{"compound": "amorphous phase of GeS2", "system": "reaction S-S + HCl → S-Cl + H-S of one molecule with one S-S bond, at one 2.05 Å bond picked for a low transition state, with the attacked S bonded to 1 S and 1 Ge, and the leaving S to 1 S and 1 Ge at an angle of 100° to the bond, at the transition state", "method": "r²SCAN+rVV10", "remark": "a learned potential made the glass; the highest of 2 saddles; the attacked bond doesn't fully break", "Bader charge of the attacked S [e]": -0.17, "Bader charge of the leaving S [e]": -0.04, "Bader charge of the molecule's Cl [e]": -0.55, "Bader charge of the transferred H [e]": 0.05}